At the DFT (PBEsol) level, Cs2KRbCa4Sb4 (I4mm) shows an isotropic aggregate VS of 1.587 km s⁻¹ and an elastic Debye temperature θD of 153.7 K. According to DFT (PBEsol), cubic Mg6SnS8 (Fm-3m, #225) has a K0 of 65 GPa. At the DFT (PBEsol) level, monoclinic LaMg2Zn2 (C2/m, #12) shows an average DOS within approximately ±0.2 eV of the Fermi level of 0.654 states/eV per atom, a polarization-averaged intraband plasma energy of 4.048 eV and a product of resistivity and electron mean free path, averaged over directions of 16.52 10⁻¹⁶ Ω m². At the DFT (PBEsol) level, orthorhombic AlTiZnGa (Pmmm, #47) shows an enthalpy of formation of -0.4 eV per atom. According to r2SCAN+rVV10, orthorhombic SrCaRh4Sn4 (Cmmm, #65) (-1.5% [001] uniaxial strain) has an average DOS within approximately ±0.2 eV of the Fermi level of 0.360 states/eV per atom. According to MEAM (force field), VPd (Pmma) has a lowest ω_opt(Γ) (< 0 if imaginary) of 114.4 cm-1. According to spline MEAM (force field), monoclinic Si (C2/m, #12) (+1.5% equibiaxial strain in (001)) has a strain-induced change in total energy of 4.106 meV atom⁻¹ and an average in-plane stress (tensile positive) of 2.193 GPa. According to hybrid DFT (HSE06), tetragonal Pt2FePd5 (I4/mmm, #139) has an average DOS within approximately ±0.4 eV of the Fermi level of 0.540 states/eV per atom, a DOS spin polarization near EF of -49.69 %, a maximum zone-centre vibrational frequency of the computational cell of 234.3 cm-1 and a largest single-site spin moment (m_max) of 3.825 Bohr magnetons.